Computed values

[HSE06 ΔSCF on r²SCAN geometries] α-germanium, Hf at a substitutional site (HfGe), at the measured lattice, charge 0, atom: Ge with 3 Ge at 2.44 Å and 1 Hf at 2.60 Å, 2.6 Å from the defect (remark: such values missed their lab check; one k-point can split like atoms by about 0.3 eV): ΔEB(Ge 2p) relative to the perfect crystal = -0.52 eV